compound	symmetry	method	Θ_D (elastic) [K]
RbNaS3	Cmc21	MACE-MPA-0+D3(BJ) (machine-learned potential)	211.2